Calculated properties

With rVV10, we obtain for W3VSe4Te4 (Pmm2) a density of states within about 0.4 eV of the Fermi level of 0.347 states/eV per atom.
Calculations on Sc9Hf2Zr (Immm) with DFT-PBEsol yield a density of states within about 0.4 eV of the Fermi level of 1.476 states/eV per atom.
With DFT-r2SCAN, we obtain for La4Ru4Si3Ge (I4mm) (at 0.5 GPa) a density of states within about 0.4 eV of the Fermi level of 0.654 states/eV per atom.
With DFT-HSE06, we obtain for Ag6TeSe6 (R-3m) a density of states within about 0.4 eV of the Fermi level of 0.327 states/eV per atom.
With N12, we obtain for HfIrCuAl (Imm2) a density of states within about 0.4 eV of the Fermi level of 0.581 states/eV per atom.
With HISS, we obtain for Ti3Nb2AlRu6 (C2/m) a density of states within about 0.4 eV of the Fermi level of 0.177 states/eV per atom and an energy of mixing from TiNbRu2 and TiAlRu2 in the P4/mmm structure of -110.3 meV/atom.
Calculations on Fe2CoNiPd4P4 (I-42m) (+2.25% shear strain between [100] and [001]) with LAK yield a density of states within about 0.4 eV of the Fermi level of 0.358 states/eV per atom.
With DFT-r2SCAN, we obtain for CaRh3GaGe (P-6m2) a density of states within about 0.4 eV of the Fermi level of 0.437 states/eV per atom.